At the rev-vdW-DF2 level, CH3N(ads) → CH2N(ads) + H(ads) on Al/Cu-terminated η2-CuAl(001) in the b < c < a axis setting (remark: this method missed its lab check) shows an activation barrier relative to the adsorbed reactant of 0.37 eV.